## m-HfO2, Ca-for-Hf substitution next to a Nb-for-Hf substitution (Ca_Hf–Nb_Hf)
PBE0 results
remark: the host may rearrange around Ca_Hf–Nb_Hf(+1); the host may rearrange around Ca_Hf(0)
binding energy (positive if they attract) (Ca_Hf(0) + Nb_Hf(+1) → Ca_Hf–Nb_Hf(+1)): 0.14 eV

## monoclinic ZrO2 [P21/c], N on O's site next to Ta on Zr's site
hybrid DFT (HSE06) results
remark: N_O–Ta_Zr(+6) may not be converged
binding energy (positive if they attract) (N_O(+5) + Ta_Zr(+1) → N_O–Ta_Zr(+6)): -1.12 eV

## sapphire (Al2O3), C-for-Al substitution next to a Si-for-Al substitution (C_Al–Si_Al)
hybrid DFT (HSE06) results
remark: the host may rearrange around C_Al(-2)
binding energy (positive if they attract) (C_Al(-2) + Si_Al(+1) → C_Al–Si_Al(-1)): 1.69 eV